Calculated properties

[hybrid DFT (HSE06)] Cu2HgSnSSe3 in Cm: theoretical band gap = 0.50 eV
[DFT (r2SCAN)] Ga₂AlLa₃Ca₃Si₃ in C2, no. 5: theoretical band gap = 0.00 eV
[WC] ScPdSn in F-43m: theoretical band gap = 0.00 eV
[hybrid DFT (HSE06)] ordered Sn₀.₄Si₀.₆ in Cm, no. 8: theoretical band gap = 0.38 eV